First-principles data

amorphous phase of In-Ga-Zn-O with 3:2:1 cation stoichiometry, O atom (bonded to 2 In and 1 Ga; 3.27 Å from the defect) at an O vacancy holding two H (charge 0; as two H on metals; the missing O was bonded to 2 In and 1 Ga; nearest metals Ga at 2.0 Å, In at 2.0 Å, In at 2.2 Å, Ga at 3.2 Å and Ga at 3.4 Å) | r²SCAN (remark: not checked against measurements; a learned potential made the glass; with the core hole its sign may differ) | O 1s XPS binding energy shift (initial-state approximation) referenced to the mean of all O sites in the defect-free film -0.43 eV | ΔEB(O 1s, initial state) with respect to the same site in the defect-free cell -0.04 eV
amorphous Ga2O3, O atom (bonded to 3 Ga; 3.24 Å from the defect) at an O vacancy (charge 0; the missing O was bonded to 3 Ga; nearest metals Ga at 1.4 Å, Ga at 1.5 Å, Ga at 2.8 Å, Ga at 3.2 Å and Ga at 3.3 Å) | r²SCAN (remark: not checked against measurements; a learned potential made the glass; with the core hole its sign may differ) | O 1s XPS binding energy shift (initial-state approximation) referenced to the mean of all O sites in the defect-free film 0.38 eV | ΔEB(O 1s, initial state) with respect to the same site in the defect-free cell 0.19 eV
amorphous In-Zn oxide (In:Zn = 1:2), O atom (neighbours Zn at 1.91 Å (which has 4 O), In at 2.09 Å (5 O), In at 2.21 Å (5 O), In at 2.46 Å (5 O); 2.91 Å from the defect) at an O vacancy holding one H (charge +1; as H on metal; the missing O was bonded to 3 In and 2 Zn; nearest metals Zn at 1.9 Å, In at 2.1 Å, In at 2.5 Å, In at 2.7 Å and Zn at 2.7 Å) | r²SCAN (remark: not checked against measurements; a learned potential made the glass; without the cell's charged background, about 0.2 eV higher per unit of positive charge; with the core hole its sign may differ) | O 1s XPS binding energy shift (initial-state approximation) referenced to the mean of all O sites in the defect-free film 0.13 eV | ΔEB(O 1s, initial state) with respect to the same site in the defect-free cell 0.54 eV
amorphous indium gallium oxide with an atomic In:Ga ratio of 2:1, O atom (bonded to 2 In and 1 Ga; 3.58 Å from the defect) at an O vacancy (charge 0; the missing O was bonded to 3 In and 1 Ga; nearest metals In at 2.0 Å, In at 2.1 Å, In at 2.1 Å, Ga at 2.3 Å and Ga at 4.0 Å) | r²SCAN (remark: not checked against measurements; a learned potential made the glass; it may ionize in a larger cell; with the core hole its sign may differ) | O 1s XPS binding energy shift (initial-state approximation) referenced to the mean of all O sites in the defect-free film 0.40 eV | ΔEB(O 1s, initial state) with respect to the same site in the defect-free cell 0.18 eV
amorphous Ga-Zn oxide (Ga:Zn = 1:1), O atom (bonded to 2 Ga and 2 Zn; 3.12 Å from the defect) at an O vacancy with one H 4.0 Å away (charge -1; as H on metal; the missing O was bonded to 2 Ga and 2 Zn; the metals nearest to the vacant site are Ga at 1.3 Å, Zn at 1.8 Å, Zn at 2.1 Å, Zn at 3.2 Å and Zn at 3.4 Å) | r²SCAN (remark: not checked against measurements; a learned potential made the glass; metals trap two of the electrons; without the cell's charged background, about 0.2 eV higher per unit of positive charge; with the core hole its sign may differ) | O 1s XPS binding energy shift (initial-state approximation) referenced to the mean of all O sites in the defect-free film 0.29 eV | ΔEB(O 1s, initial state) with respect to the same site in the defect-free cell -0.30 eV
amorphous Ga-Zn oxide (Ga:Zn = 2:1), O atom (bonded to 2 Ga and 1 Zn; 3.57 Å from the defect) at interstitial H (charge +1; as a hydroxyl; nearest metals Ga at 2.4 Å, Zn at 2.5 Å, Ga at 2.5 Å, Ga at 2.6 Å and Zn at 3.3 Å) | r²SCAN (remark: not checked against measurements; a learned potential made the glass; without the cell's charged background, about 0.2 eV higher per unit of positive charge; with the core hole its sign may differ) | O 1s XPS binding energy shift (initial-state approximation) referenced to the mean of all O sites in the defect-free film 0.24 eV | ΔEB(O 1s, initial state) with respect to the same site in the defect-free cell 0.20 eV
amorphous In-Ga-Zn oxide (In:Ga:Zn = 2:3:1), O atom (bonded to 2 In and 1 Ga; 2.74 Å from the defect) at an O vacancy (charge +2; the missing O was bonded to 2 In and 2 Ga; nearest metals Ga at 2.2 Å, In at 2.4 Å, In at 2.5 Å, Ga at 3.0 Å and Ga at 3.3 Å) | r²SCAN (remark: not checked against measurements; a learned potential made the glass; without the cell's charged background, about 0.2 eV higher per unit of positive charge; with the core hole its sign may differ) | O 1s XPS binding energy shift (initial-state approximation) referenced to the mean of all O sites in the defect-free film -0.20 eV | ΔEB(O 1s, initial state) with respect to the same site in the defect-free cell 0.18 eV
amorphous phase of In-Ga-Zn-O with 3:1:1 cation stoichiometry, O atom (bonded to 3 In and 1 Zn; 3.07 Å from the defect) at an O vacancy with one H 2.2 Å away (charge -1; as H on metal; the missing O was bonded to 2 In and 1 Zn; the metals nearest to the vacant site are In at 1.6 Å, Zn at 1.7 Å, In at 2.4 Å, Ga at 3.3 Å and In at 3.5 Å) | r²SCAN (remark: not checked against measurements; a learned potential made the glass; it may ionize in a larger cell; metals trap two of the electrons, and in HSE06 such forms are almost never as stable as charge +1; without the cell's charged background, about 0.2 eV higher per unit of positive charge; with the core hole its sign may differ) | O 1s XPS binding energy shift (initial-state approximation) referenced to the mean of all O sites in the defect-free film 0.37 eV | ΔEB(O 1s, initial state) with respect to the same site in the defect-free cell 0.00 eV
amorphous indium zinc oxide with an atomic In:Zn ratio of 5:1, O atom (bonded to 4 In; 3.56 Å from the defect) at an O vacancy holding one H (charge -1; as H on metal; the missing O was bonded to 3 In; nearest metals In at 1.8 Å, In at 2.1 Å, In at 2.4 Å, In at 3.4 Å and In at 3.6 Å) | r²SCAN (remark: not checked against measurements; a learned potential made the glass; it may ionize in a larger cell; metals trap two of the electrons, and in HSE06 such forms are almost never as stable as charge +1; without the cell's charged background, about 0.2 eV higher per unit of positive charge; with the core hole its sign may differ) | O 1s XPS binding energy shift (initial-state approximation) referenced to the mean of all O sites in the defect-free film 0.02 eV | ΔEB(O 1s, initial state) with respect to the same site in the defect-free cell -0.09 eV
amorphous phase of In-Ga-Zn-O with 1:4:1 cation stoichiometry, O atom (bonded to 1 In, 1 Ga and 1 Zn; 3.28 Å from the defect) at an O vacancy holding one H (charge -1; as H on metal; the missing O was bonded to 1 In, 1 Ga and 1 Zn; nearest metals Ga at 1.5 Å, In at 1.8 Å, Zn at 2.3 Å, In at 3.4 Å and Ga at 3.6 Å) | r²SCAN (remark: not checked against measurements; a learned potential made the glass; metals trap two of the electrons, and in HSE06 such forms are almost never as stable as charge +1; without the cell's charged background, about 0.2 eV higher per unit of positive charge; with the core hole its sign may differ) | O 1s XPS binding energy shift (initial-state approximation) referenced to the mean of all O sites in the defect-free film -0.48 eV | ΔEB(O 1s, initial state) with respect to the same site in the defect-free cell 0.02 eV
amorphous gallium zinc oxide with an atomic Ga:Zn ratio of 1:2, O atom (bonded to 1 Ga and 3 Zn; 3.51 Å from the defect) at an O vacancy holding one H (charge -1; as H on metal; the missing O was bonded to 1 Ga and 2 Zn; nearest metals Zn at 1.3 Å, Zn at 2.0 Å, Ga at 2.7 Å, Ga at 3.2 Å and Ga at 3.4 Å) | r²SCAN (remark: not checked against measurements; a learned potential made the glass; metals trap two of the electrons, and in HSE06 such forms are almost never as stable as charge +1; without the cell's charged background, about 0.2 eV higher per unit of positive charge; with the core hole its sign may differ) | O 1s XPS binding energy shift (initial-state approximation) referenced to the mean of all O sites in the defect-free film -0.26 eV | ΔEB(O 1s, initial state) with respect to the same site in the defect-free cell -0.19 eV
amorphous phase of In-Ga-Zn-O with 1:3:2 cation stoichiometry, O atom (bonded to 2 Ga and 1 Zn; 3.91 Å from the defect) at interstitial H (charge -1; as a hydroxyl; nearest metals Ga at 2.5 Å, Zn at 2.5 Å, Zn at 2.6 Å, Ga at 2.7 Å and In at 2.9 Å) | r²SCAN (remark: not checked against measurements; a learned potential made the glass; metals trap two of the electrons, and in HSE06 such forms are almost never as stable as charge +1; includes a lasting rearrangement of the glass; without the cell's charged background, about 0.2 eV higher per unit of positive charge; with the core hole its sign may differ) | O 1s XPS binding energy shift (initial-state approximation) referenced to the mean of all O sites in the defect-free film -0.27 eV | ΔEB(O 1s, initial state) with respect to the same site in the defect-free cell -0.02 eV
amorphous gallium zinc oxide with an atomic Ga:Zn ratio of 5:1, O atom (neighbours Ga at 1.93 Å (which has 5 O), Ga at 1.94 Å (4 O), Ga at 1.97 Å (3 O), Zn at 2.25 Å (6 O); 2.79 Å from the defect) at an O vacancy holding one H (charge -1; as H on metal; the missing O was bonded to 3 Ga; nearest metals Ga at 1.6 Å, Ga at 1.7 Å, Ga at 2.1 Å, Ga at 3.2 Å and Ga at 3.6 Å) | r²SCAN (remark: not checked against measurements; a learned potential made the glass; metals trap two of the electrons; without the cell's charged background, about 0.2 eV higher per unit of positive charge; with the core hole its sign may differ) | O 1s XPS binding energy shift (initial-state approximation) referenced to the mean of all O sites in the defect-free film 0.46 eV | ΔEB(O 1s, initial state) with respect to the same site in the defect-free cell 0.55 eV
amorphous indium zinc oxide with an atomic In:Zn ratio of 1:1, O atom (bonded to 3 In; 3.24 Å from the defect) at an O vacancy (charge 0; the missing O was bonded to 4 In; nearest metals In at 1.4 Å, In at 2.0 Å, In at 2.4 Å, In at 2.5 Å and Zn at 3.3 Å) | r²SCAN (remark: not checked against measurements; a learned potential made the glass; with the core hole its sign may differ) | O 1s XPS binding energy shift (initial-state approximation) referenced to the mean of all O sites in the defect-free film 0.12 eV | ΔEB(O 1s, initial state) with respect to the same site in the defect-free cell -0.08 eV
amorphous indium gallium oxide with an atomic In:Ga ratio of 1:2, O atom (neighbours Ga at 1.83 Å (which has 4 O), In at 2.10 Å (5 O), In at 2.26 Å (5 O)), pristine, quenched model 4 | r²SCAN (remark: not checked against measurements; a learned potential made the glass) | O 1s XPS binding energy shift (initial-state approximation) referenced to the mean of all O sites in the defect-free film 0.24 eV
amorphous indium zinc oxide with an atomic In:Zn ratio of 2:1, O atom (bonded to 4 In; 3.81 Å from the defect) at interstitial H (charge +1; as a hydroxyl; nearest metals In at 2.6 Å, In at 2.7 Å, In at 2.8 Å, In at 2.9 Å and In at 3.0 Å) | r²SCAN (remark: not checked against measurements; a learned potential made the glass; without the cell's charged background, about 0.2 eV higher per unit of positive charge; with the core hole its sign may differ) | O 1s XPS binding energy shift (initial-state approximation) referenced to the mean of all O sites in the defect-free film 0.06 eV | ΔEB(O 1s, initial state) with respect to the same site in the defect-free cell -0.16 eV
amorphous In-Ga-Zn oxide (In:Ga:Zn = 1:1:2), O atom (bonded to 2 Ga and 1 Zn; 2.95 Å from the defect) at an O vacancy holding one H (charge -1; as H on metal; the missing O was bonded to 1 In, 1 Ga and 1 Zn; nearest metals Ga at 1.7 Å, In at 2.2 Å, Zn at 2.4 Å, Zn at 3.1 Å and Zn at 3.2 Å) | r²SCAN (remark: not checked against measurements; a learned potential made the glass; it may ionize in a larger cell; metals trap two of the electrons, and in HSE06 such forms are almost never as stable as charge +1; without the cell's charged background, about 0.2 eV higher per unit of positive charge; with the core hole its sign may differ) | O 1s XPS binding energy shift (initial-state approximation) referenced to the mean of all O sites in the defect-free film -0.02 eV | ΔEB(O 1s, initial state) with respect to the same site in the defect-free cell -0.19 eV
a-InGaZnO₄ (cooling rate 270 K/ps), O atom (bonded to 2 In, 1 Ga and 1 Zn; 2.87 Å from the defect) at an O vacancy with one H 2.3 Å away (charge -1; as H on metal; the missing O was bonded to 2 In and 2 Zn; the metals nearest to the vacant site are Zn at 1.6 Å, In at 1.8 Å, Zn at 1.9 Å, In at 2.3 Å and Ga at 3.4 Å) | r²SCAN (remark: not checked against measurements; a learned potential made the glass; it may ionize in a larger cell; metals trap two of the electrons, and in HSE06 such forms are almost never as stable as charge +1; without the cell's charged background, about 0.2 eV higher per unit of positive charge; with the core hole its sign may differ) | O 1s XPS binding energy shift (initial-state approximation) referenced to the mean of all O sites in the defect-free film 0.14 eV | ΔEB(O 1s, initial state) with respect to the same site in the defect-free cell 0.06 eV
amorphous In-Ga oxide (In:Ga = 1:1), O atom (bonded to 3 Ga; 3.83 Å from the defect) at an O vacancy holding one H (charge -1; as H on metal; the missing O was bonded to 1 In and 2 Ga; nearest metals Ga at 2.0 Å, Ga at 2.2 Å, In at 2.3 Å, In at 2.8 Å and In at 3.5 Å) | r²SCAN (remark: not checked against measurements; a learned potential made the glass; metals trap two of the electrons, and in HSE06 such forms are almost never as stable as charge +1; includes a lasting rearrangement of the glass; without the cell's charged background, about 0.2 eV higher per unit of positive charge; with the core hole its sign may differ) | O 1s XPS binding energy shift (initial-state approximation) referenced to the mean of all O sites in the defect-free film -0.23 eV | ΔEB(O 1s, initial state) with respect to the same site in the defect-free cell -0.04 eV
amorphous phase of In-Ga-Zn-O with 2:1:2 cation stoichiometry, O atom (bonded to 3 In; 3.53 Å from the defect) at an O vacancy (charge 0; the missing O was bonded to 2 In, 1 Ga and 1 Zn; nearest metals Zn at 1.5 Å, Ga at 1.6 Å, In at 2.7 Å, In at 2.7 Å and Zn at 3.2 Å) | r²SCAN (remark: not checked against measurements; a learned potential made the glass; with the core hole its sign may differ) | O 1s XPS binding energy shift (initial-state approximation) referenced to the mean of all O sites in the defect-free film -0.40 eV | ΔEB(O 1s, initial state) with respect to the same site in the defect-free cell 0.10 eV
amorphous indium zinc oxide with an atomic In:Zn ratio of 1:5, O atom (bonded to 1 In and 3 Zn; 2.70 Å from the defect) at interstitial H (charge +1; as a hydroxyl; nearest metals Zn at 2.2 Å, Zn at 2.4 Å, Zn at 2.4 Å, Zn at 2.7 Å and In at 2.7 Å) | r²SCAN (remark: not checked against measurements; a learned potential made the glass; includes a lasting rearrangement of the glass; without the cell's charged background, about 0.2 eV higher per unit of positive charge; with the core hole its sign may differ) | O 1s XPS binding energy shift (initial-state approximation) referenced to the mean of all O sites in the defect-free film 0.18 eV | ΔEB(O 1s, initial state) with respect to the same site in the defect-free cell -0.05 eV
amorphous phase of In-Ga-Zn-O with 3:1:2 cation stoichiometry, O atom (bonded to 1 Ga and 2 Zn; 2.83 Å from the defect) at interstitial H (charge +1; as a hydroxyl; nearest metals Zn at 2.4 Å, In at 2.5 Å, Zn at 2.7 Å, In at 2.8 Å and Ga at 2.8 Å) | r²SCAN (remark: not checked against measurements; a learned potential made the glass; without the cell's charged background, about 0.2 eV higher per unit of positive charge; with the core hole its sign may differ) | O 1s XPS binding energy shift (initial-state approximation) referenced to the mean of all O sites in the defect-free film -0.16 eV | ΔEB(O 1s, initial state) with respect to the same site in the defect-free cell 0.10 eV
amorphous phase of In-Ga-Zn-O with 2:1:3 cation stoichiometry, O atom (bonded to 3 In and 1 Zn; 2.84 Å from the defect) at an O vacancy holding one H (charge -1; as H on metal; the missing O was bonded to 2 In and 2 Zn; nearest metals In at 2.2 Å, In at 2.3 Å, Zn at 2.4 Å, Ga at 2.9 Å and Zn at 3.0 Å) | r²SCAN (remark: not checked against measurements; a learned potential made the glass; it may ionize in a larger cell; metals trap two of the electrons, and in HSE06 such forms are almost never as stable as charge +1; without the cell's charged background, about 0.2 eV higher per unit of positive charge; with the core hole its sign may differ) | O 1s XPS binding energy shift (initial-state approximation) referenced to the mean of all O sites in the defect-free film -0.17 eV | ΔEB(O 1s, initial state) with respect to the same site in the defect-free cell -0.01 eV
amorphous phase of In-Ga-Zn-O with 1:2:1 cation stoichiometry, O atom (bonded to 1 In and 2 Ga; 2.86 Å from the defect) at interstitial H (charge -1; as H on metal; nearest metals Ga at 1.6 Å, Zn at 2.6 Å, Ga at 2.8 Å, Zn at 2.9 Å and In at 3.0 Å) | r²SCAN (remark: not checked against measurements; a learned potential made the glass; usually not the lowest form at this charge; includes a lasting rearrangement of the glass; without the cell's charged background, about 0.2 eV higher per unit of positive charge; with the core hole its sign may differ) | O 1s XPS binding energy shift (initial-state approximation) referenced to the mean of all O sites in the defect-free film -0.18 eV | ΔEB(O 1s, initial state) with respect to the same site in the defect-free cell -0.10 eV